Calculated properties

* Fe₂CsAs₂ [I4/mmm, no. 139]: DFT-r2SCAN formation energy per atom -0.41 eV/atom